Computed values

1. ZnCrF6 (space group R-3): DFT-PBEsol (remark: doubtful) a 5.034 angstrom
2. Ru2Al3 (space group I4/mmm), ε_biax = -3% in the (110) plane: DFT-r2SCAN a 3.060 angstrom, unit-cell parameter c 13.84 angstrom, volumetric mass density 7.262 g/cm³, ⟨dNN⟩ 2.471 angstrom, shortest Ru–neighbor distance in the first coordination shell 2.446 angstrom, maximum first-shell bond length around ruthenium 3.060 angstrom
3. Sc2ZnSnN4 (space group Pm): DFT-PBEsol a 5.294 angstrom, unit-cell edge length b 3.461 angstrom, unit-cell parameter c 6.005 angstrom, volumetric mass density 4.982 g/cm³, ⟨dNN⟩ 2.049 angstrom, conventional unit-cell parameter β 90.06 deg
4. GaAl2P3 (space group C222): DFT-r2SCAN a 5.466 angstrom, unit-cell edge length b 16.40 angstrom, unit-cell parameter c 5.466 angstrom, volumetric mass density 2.936 g/cm³, ⟨dNN⟩ 2.366 angstrom
5. Hg5SSeTe3 (space group R3m), +2% [0001] uniaxial strain: DFT-r2SCAN a 4.480 angstrom, unit-cell parameter c 56.29 angstrom, volumetric mass density 7.622 g/cm³, ⟨dNN⟩ 2.718 angstrom, shortest S–neighbor distance in the first coordination shell 2.562 angstrom, maximum first-shell bond length around sulfur 2.689 angstrom
6. Ac2O3 (space group P-3m1), at a pressure of 4 GPa: DFT-HSE06 a 4.051 angstrom, unit-cell parameter c 6.171 angstrom, volumetric mass density 9.506 g/cm³, ⟨dNN⟩ 2.505 angstrom, shortest O–neighbor distance in the first coordination shell 2.437 angstrom, maximum first-shell bond length around oxygen 2.779 angstrom; vs experiment: Ac2O3 (P-3m1) at ambient pressure: density = 9.19 g/cm³ (printed as specific gravity); Ac2O3 (hexagonal, P-3m1) at ambient pressure: a = 4.08, c = 6.3 Å
7. AlBiO3 (space group C2/m), ε_biax = +2% in the (001) plane: DFT-HSE06 a 9.862 angstrom, unit-cell edge length b 3.968 angstrom, unit-cell parameter c 6.449 angstrom, volumetric mass density 7.548 g/cm³, ⟨dNN⟩ 1.921 angstrom, shortest O–neighbor distance in the first coordination shell 1.844 angstrom; vs experiment: unstrained AlBiO3 (perovskite, R3c): density = 8.201 g/cm³ (from unit-cell volume)
8. MoNi5 (space group P-1): DFT-r2SCAN a 3.522 angstrom, unit-cell edge length b 4.382 angstrom, unit-cell parameter c 5.039 angstrom, volumetric mass density 9.635 g/cm³, ⟨dNN⟩ 2.485 angstrom, mean nearest-neighbour (NN) distance of molybdenum for a coordination number of 12 2.512 angstrom